Calculated properties

Crystal, Space group, System, Functional, Remark, Result
Rh2Si, Pnma, 0.2 at.% excess Rh, PBEsol + transition-state theory with r2SCAN vibrations, the same calculation in r2SCAN missed its lab check on diffusion in compounds; a lower path may exist, "activation energy for net-transport (non-tracer) diffusion of whole formula units along the c axis at 300 °C 3.68 eV; base-10 logarithm of the formula-unit diffusion coefficient for net, non-tracer transport parallel to c, in cm²/s, at 100 °C -51.4; base-10 logarithm of the formula-unit diffusion coefficient for net, non-tracer transport parallel to c, in cm²/s, at 300 °C -34.3; base-10 logarithm of the formula-unit diffusion coefficient for net, non-tracer transport parallel to c, in cm²/s, at 400 °C -29.5"
AlPt, "P2_13, no. 198", exactly stoichiometric, RPBE + transition-state theory with r2SCAN vibrations, the same calculation in r2SCAN missed its lab check on diffusion in compounds; a lower path may exist, E_a of the formula-unit net-transport diffusivity (not tracer) at 300 °C 3.50 eV; common logarithm of the net-transport formula-unit diffusivity (not a tracer diffusivity) in cm²/s at 100 °C -46.8; common logarithm of the net-transport formula-unit diffusivity (not a tracer diffusivity) in cm²/s at 300 °C -30.3; common logarithm of the net-transport formula-unit diffusivity (not a tracer diffusivity) in cm²/s at 400 °C -25.8
PdSi, "Pnma, no. 62", Pd-rich by 0.2 at.%, RPBE + transition-state theory with r2SCAN vibrations, the same calculation in r2SCAN missed its lab check on diffusion in compounds; a lower path may exist, "activation energy for net-transport (non-tracer) diffusion of whole formula units along the c axis at 300 °C 1.23 eV; base-10 logarithm of the formula-unit diffusion coefficient for net, non-tracer transport parallel to c, in cm²/s, at 100 °C -22.3; base-10 logarithm of the formula-unit diffusion coefficient for net, non-tracer transport parallel to c, in cm²/s, at 300 °C -16.5; base-10 logarithm of the formula-unit diffusion coefficient for net, non-tracer transport parallel to c, in cm²/s, at 400 °C -14.9"
ZrSi, Cmcm, stoichiometric crystal, PBEsol + transition-state theory with r2SCAN vibrations, the same calculation in r2SCAN missed its lab check on diffusion in compounds; a lower path may exist, "local Arrhenius slope −k_B ∂ln D/∂(1/T) at 300 °C for net-transport, non-tracer D of whole formula units along a 5.84 eV; lg(D_∥a/(cm²/s)) for net, non-tracer transport of complete formula units, T = 100 °C -78.7; lg(D_∥a/(cm²/s)) for net, non-tracer transport of complete formula units, T = 300 °C -51.1; lg(D_∥a/(cm²/s)) for net, non-tracer transport of complete formula units, T = 400 °C -43.5"
Al3Zr4, "P6/mmm, no. 191", Al-rich by 0.2 at.%, PBEsol + transition-state theory with r2SCAN vibrations, the same calculation in r2SCAN missed its lab check on diffusion in compounds; leaves out a mechanism that could be faster; a lower path may exist, in-plane (basal) diffusion activation energy Q at 300 °C for net transport of entire formula units (not tracer diffusion) 4.44 eV; common logarithm of the basal-plane net-transport diffusivity (not the tracer value) of whole formula units in cm²/s at 100 °C -61.7; common logarithm of the basal-plane net-transport diffusivity (not the tracer value) of whole formula units in cm²/s at 300 °C -40.7; common logarithm of the basal-plane net-transport diffusivity (not the tracer value) of whole formula units in cm²/s at 400 °C -34.9
Ru2Si, "Pnma, no. 62", exactly stoichiometric, r2SCAN + transition-state theory with r2SCAN vibrations, this method missed its lab check on diffusion in compounds; a lower path may exist, "E_a of the formula-unit net-transport diffusivity (not tracer) at 300 °C, ∥ b 3.58 eV; lg(D_∥b/(cm²/s)) for net, non-tracer transport of complete formula units, T = 100 °C -49.0; lg(D_∥b/(cm²/s)) for net, non-tracer transport of complete formula units, T = 300 °C -32.2; lg(D_∥b/(cm²/s)) for net, non-tracer transport of complete formula units, T = 400 °C -27.5; Arrhenius prefactor for net mass transport of formula units along [010], non-tracer diffusivity 0.2 cm²/s; b-axis activation volume for net diffusive transport of whole formula units (not tracer diffusion) 0.93 atomic volumes"
Ni2Si, "Pnma, no. 62", Si-rich by 0.2 at.%, PBEsol + transition-state theory with r2SCAN vibrations, the same calculation in r2SCAN missed its lab check on diffusion in compounds; a lower path may exist, "activation energy for net-transport (non-tracer) diffusion of whole formula units along the c axis at 300 °C 1.35 eV; base-10 logarithm of the formula-unit diffusion coefficient for net, non-tracer transport parallel to c, in cm²/s, at 100 °C -23.7; base-10 logarithm of the formula-unit diffusion coefficient for net, non-tracer transport parallel to c, in cm²/s, at 300 °C -17.0; base-10 logarithm of the formula-unit diffusion coefficient for net, non-tracer transport parallel to c, in cm²/s, at 400 °C -15.3"
Al3Ru2, "I4/mmm, no. 139", Al-rich by 0.2 at.%, RPBE + transition-state theory with r2SCAN vibrations, the same calculation in r2SCAN missed its lab check on diffusion in compounds; a lower path may exist; uses lower magnetic states in which it wasn't relaxed, "activation energy for net-transport (non-tracer) diffusion of whole formula units along the c axis at 300 °C 4.55 eV; base-10 logarithm of the formula-unit diffusion coefficient for net, non-tracer transport parallel to c, in cm²/s, at 100 °C -60.9; base-10 logarithm of the formula-unit diffusion coefficient for net, non-tracer transport parallel to c, in cm²/s, at 300 °C -39.4; base-10 logarithm of the formula-unit diffusion coefficient for net, non-tracer transport parallel to c, in cm²/s, at 400 °C -33.5"
RhSi, "Pnma, no. 62", Si-rich by 0.2 at.%, RPBE + transition-state theory with r2SCAN vibrations, the same calculation in r2SCAN missed its lab check on diffusion in compounds; a lower path may exist, "local Arrhenius slope −k_B ∂ln D/∂(1/T) at 300 °C for net-transport, non-tracer D of whole formula units along a 2.94 eV; lg(D_∥a/(cm²/s)) for net, non-tracer transport of complete formula units, T = 100 °C -41.5; lg(D_∥a/(cm²/s)) for net, non-tracer transport of complete formula units, T = 300 °C -28.1; lg(D_∥a/(cm²/s)) for net, non-tracer transport of complete formula units, T = 400 °C -24.2"
YSi, "Cmcm, no. 63", Si-rich by 0.2 at.%, RPBE + transition-state theory with r2SCAN vibrations, the same calculation in r2SCAN missed its lab check on diffusion in compounds; a lower path may exist, "activation energy for net-transport (non-tracer) diffusion of whole formula units along the c axis at 300 °C 2.48 eV; base-10 logarithm of the formula-unit diffusion coefficient for net, non-tracer transport parallel to c, in cm²/s, at 100 °C -35.9; base-10 logarithm of the formula-unit diffusion coefficient for net, non-tracer transport parallel to c, in cm²/s, at 300 °C -24.2; base-10 logarithm of the formula-unit diffusion coefficient for net, non-tracer transport parallel to c, in cm²/s, at 400 °C -21.0"
CoSi2, "Fm-3m, no. 225", Co-rich by 0.2 at.%, RPBE + transition-state theory with r2SCAN vibrations, the same calculation in r2SCAN missed its lab check on diffusion in compounds; a lower path may exist, E_a of the formula-unit net-transport diffusivity (not tracer) at 300 °C 3.38 eV
VAl3, "I4/mmm, no. 139", "V-rich by 0.2 at.%, D0_22 phase", r2SCAN + transition-state theory with r2SCAN vibrations, this method missed its lab check on diffusion in compounds; uses lower magnetic states in which it wasn't relaxed; a lower path may exist, "in-plane (basal) diffusion activation energy Q at 300 °C for net transport of entire formula units (not tracer diffusion) 2.51 eV; common logarithm of the basal-plane net-transport diffusivity (not the tracer value) of whole formula units in cm²/s at 100 °C -37.3; common logarithm of the basal-plane net-transport diffusivity (not the tracer value) of whole formula units in cm²/s at 300 °C -25.5; common logarithm of the basal-plane net-transport diffusivity (not the tracer value) of whole formula units in cm²/s at 400 °C -22.2; basal-plane Arrhenius prefactor of the formula-unit diffusivity for net mass transport, non-tracer 0.0004 cm²/s; ΔV* of the net-transport diffusivity of whole formula units (not tracer), in the basal plane 0.90 atomic volumes"
NiSi, "Pnma, no. 62", Ni-rich by 0.2 at.%, RPBE + transition-state theory with r2SCAN vibrations, the same calculation in r2SCAN missed its lab check on diffusion in compounds; a lower path may exist, "activation energy for net-transport (non-tracer) diffusion of whole formula units along the c axis at 300 °C 2.24 eV; base-10 logarithm of the formula-unit diffusion coefficient for net, non-tracer transport parallel to c, in cm²/s, at 100 °C -30.6; base-10 logarithm of the formula-unit diffusion coefficient for net, non-tracer transport parallel to c, in cm²/s, at 300 °C -20.0; base-10 logarithm of the formula-unit diffusion coefficient for net, non-tracer transport parallel to c, in cm²/s, at 400 °C -17.1"
Al2Pt, "Fm-3m, no. 225", Pt-rich by 0.2 at.%, r2SCAN + transition-state theory with r2SCAN vibrations, this method missed its lab check on diffusion in compounds; a lower path may exist, E_a of the formula-unit net-transport diffusivity (not tracer) at 300 °C 2.58 eV; common logarithm of the net-transport formula-unit diffusivity (not a tracer diffusivity) in cm²/s at 100 °C -37.6; common logarithm of the net-transport formula-unit diffusivity (not a tracer diffusivity) in cm²/s at 300 °C -25.4; common logarithm of the net-transport formula-unit diffusivity (not a tracer diffusivity) in cm²/s at 400 °C -22.1; pre-exponential factor of the net-transport (non-tracer) diffusion coefficient of whole formula units 0.002 cm²/s; activation volume ΔV* of the net-transport diffusion coefficient of complete formula units (not a tracer coefficient) 0.42 atomic volumes